First-principles data

- CsClF6 (R-3m, #166): r2SCAN hole mass (in the ab plane) 6.1 m_e, hole mass (along c) 42 m_e